Zr at the Σ7 (321)[-111] symmetric tilt grain boundary in bcc Mo, most stable site, one solute atom per 0.93 nm²
functional: DFT (r2SCAN)
shortest Zr-Mo distance from the solute: 2.78 Å
Bader charge on the Zr solute atom: 1.30 e
Voronoi volume of the Zr solute: 19.5 Å^3